Simulation summary

crystal; symmetry; system; measured; functional; remark; result
BaSrCdMoO6; P21; (001) facet, against: GaAs; -; HSE06, as a correction to r²SCAN+rVV10; "from the mean of two faces 2.3 eV apart; about 1.6 eV more on a face of like energy"; "HSE06 ionization potential 5.89 eV; HSE06 electron affinity 2.10 eV"
Li3TlTiSe4; Pnma; -; -; HSE06; -; "calculated minimum direct band gap 2.80 eV; calculated band-gap energy (incl. SOC) 2.57 eV"
Ti2VO5 (titanium vanadium oxide); C2/c; -; -; r²SCAN+U; -; "mass density 4.40 g/cm³; energy relative to competing phases 11 meV per atom"
gold; Cmmm; -; "Au (Fm-3m): cohesive energy = 3.78 eV per atom (at 0 K); Au (fcc, Fm-3m): density = 19.32 g/cm³ (273 K)"; r²SCAN+rVV10; -; "mass density 17.48 g/cm³; energy relative to competing phases 81 meV per atom; cohesive energy Ec 3.73 eV/atom; density of states at the Fermi energy 0.28 per eV per atom"
Zn3Re4Si5O6N10; R3m; spin polarisation off; -; r2SCAN; -; ΔEf -1.2 eV/atom
Li3La3W2O12; Ia-3d; -; -; HSE06; -; calculated band-gap energy 4.7 eV
PdPtSi2 (palladium platinum silicide); Pmn21; -; -; r2SCAN; -; V/N 15 Å³ per atom
Ni13Ir8B8 (nickel iridium boride); Fm-3m; -; -; r2SCAN; -; "mass density 13.13 g/cm³; energy relative to competing phases 40 meV per atom; cohesive energy Ec 5.94 eV/atom; density of states at the Fermi energy 0.51 per eV per atom"
La2ThHfO7 (lanthanum thorium hafnium oxide); Cmcm; -; -; r²SCAN+rVV10; -; "mass density 8.06 g/cm³; energy relative to competing phases 60 meV per atom; cohesive energy Ec 7.67 eV/atom"
BiScO4 (bismuth scandium oxide); P2/c; element: O; -; r2SCAN; -; surface oxygen vacancy formation energy -0.07 eV
Li4ZnGa2SnO8; P43212; -; -; r²SCAN+rVV10; -; "shear modulus 78 GPa; E-modulus 197 GPa"
sodium dimolybdate; C2/m; (021) facet; -; PBEsol; -; surface energy per unit area 0.3 J m-2
Co4Sc3Cr2V3O16; P2; -; -; r2SCAN; -; ΔEf -2.5 eV/atom
Cr5O12 (chromium oxide); Pbcn; -; -; r²SCAN+U; -; V/N 14 Å³ per atom
Y2Bi12PtRuO24; P1; -; -; r2SCAN; -; "mass density 8.15 g/cm³; energy relative to competing phases 111 meV per atom; cohesive energy Ec 4.36 eV/atom"
intermetallic PdAg7; Fm-3m; (111) facet; -; r2SCAN; on the PdAg3 side of (111), next to Ag and Pd; r2SCAN energy of H2 fragments coadsorbed on neighboring sites -0.40 eV